DFT results

1. MgRu on a ZrO₂ substrate: DFT-r2SCAN (remark: a learned potential made the glass; this method failed a lab check: effective work function on HfO₂) effective work function (EWF) 3.654 eV
2. largely disordered Ir3Pb on amorphous ZrO2: DFT-r2SCAN (remark: a learned potential made the glass; this method failed its lab check) effective work function (EWF) 4.441 eV
3. crystalline Re on a HfSiO₄ substrate, with 2 interfacial O atoms per nm²: DFT-r2SCAN (remark: a learned potential made the glass; this method failed its lab check) effective work function (EWF) 4.739 eV
4. Ta3Au on amorphous HfO2: DFT-r2SCAN (remark: a learned potential made the glass; this method failed a lab check: effective work function on HfO₂) effective work function (EWF) 3.862 eV
5. Mg3Ir on amorphous SiO2: DFT-r2SCAN (remark: a learned potential made the glass) effective work function (EWF) 3.211 eV, Φm,vac (separated metal slab) 3.192 eV
6. crystalline W3Ag on amorphous ZrO2 with 4.5 O/nm² between them: DFT-r2SCAN (remark: a learned potential made the glass; this method failed its lab check) effective work function (EWF) 4.421 eV
7. Pd on a HfO₂ substrate: DFT-r2SCAN (remark: a learned potential made the glass; this method failed a lab check: effective work function on HfO₂) effective work function (EWF) 4.937 eV
8. crystalline PdTc on amorphous HfO2 with 4.5 O/nm² between them: DFT-r2SCAN (remark: a learned potential made the glass; this method failed its lab check) effective work function (EWF) 5.156 eV
9. Re₃Ir on a SiO₂ substrate: DFT-r2SCAN (remark: a learned potential made the glass) effective work function (EWF) 4.479 eV, Φm,vac (separated metal slab) 4.674 eV, ideal work of separation with unrelaxed surfaces 1.189 J/m²
10. largely disordered CaIr on a HfO₂ substrate: DFT-r2SCAN (remark: a learned potential made the glass; this method failed its lab check) effective work function (EWF) 3.339 eV
11. crystalline CuZn on amorphous HfO2 with 7 O/nm² between them: DFT-r2SCAN (remark: a learned potential made the glass; this method failed its lab check) effective work function (EWF) 4.841 eV
12. crystalline HfN on amorphous Al2O3 with 2 O/nm² between them: DFT-r2SCAN (remark: a learned potential made the glass; this method failed its lab check) effective work function (EWF) 3.467 eV
13. Sc₃Hf on a SiO₂ substrate: DFT-r2SCAN (remark: a learned potential made the glass) effective work function (EWF) 3.350 eV, Φm,vac (separated metal slab) 3.046 eV
14. Bi on a HfO₂ substrate: DFT-r2SCAN (remark: a learned potential made the glass; this method failed a lab check: effective work function on HfO₂) effective work function (EWF) 4.415 eV
15. Ir₃Ni on a HfSiO₄ substrate: DFT-r2SCAN (remark: a learned potential made the glass; this method failed a lab check: effective work function on HfO₂) effective work function (EWF) 5.031 eV
16. crystalline Hf on amorphous HfO2 with 4.5 O/nm² between them: DFT-r2SCAN (remark: a learned potential made the glass; this method failed its lab check) effective work function (EWF) 3.502 eV
17. crystalline Hf₃TaC₄ on a ZrO₂ substrate, with 4.5 interfacial O atoms per nm²: DFT-r2SCAN (remark: a learned potential made the glass; this method failed its lab check) effective work function (EWF) 3.298 eV
18. crystalline MoC on a ZrO₂ substrate, with 4.5 interfacial O atoms per nm²: DFT-r2SCAN (remark: a learned potential made the glass; this method failed its lab check) effective work function (EWF) 4.220 eV
19. largely disordered CdRe on an Al₂O₃ substrate, with 4.5 interfacial O atoms per nm²: DFT-r2SCAN (remark: a learned potential made the glass; this method failed its lab check) effective work function (EWF) 4.829 eV
20. crystalline Ru₃Pt on an Al₂O₃ substrate, with 4.5 interfacial O atoms per nm²: DFT-r2SCAN (remark: a learned potential made the glass; this method failed its lab check) effective work function (EWF) 5.847 eV
21. crystalline Zr on a ZrO₂ substrate, with 7 interfacial O atoms per nm²: DFT-r2SCAN (remark: a learned potential made the glass; this method failed its lab check) effective work function (EWF) 3.492 eV
22. GaY on a HfO₂ substrate: DFT-r2SCAN (remark: a learned potential made the glass; this method failed a lab check: effective work function on HfO₂) effective work function (EWF) 3.343 eV
23. crystalline Re₃Ni on a HfSiO₄ substrate, with 7 interfacial O atoms per nm²: DFT-r2SCAN (remark: a learned potential made the glass; this method failed its lab check) effective work function (EWF) 5.513 eV
24. Cu₃Fe on a ZrO₂ substrate: DFT-r2SCAN (remark: a learned potential made the glass; this method failed a lab check: effective work function on HfO₂) effective work function (EWF) 4.074 eV